First-principles data

Q: What does r²SCAN give for InPd2Ni2Ac3La2 (P2/m)?
A: The crystal density is 8.66 g/cm3, the cohesive energy is 4.35 eV atom⁻¹ and the DOS at the Fermi level is 0.767 per eV per atom.

Q: What does r²SCAN give for TiScN (F-43m)?
A: The crystal density is 4.16 g/cm3, the formation energy with respect to competing phases is 97 meV/atom, the cohesive energy is 5.87 eV atom⁻¹ and the DOS at the Fermi level is 0.37 per eV per atom.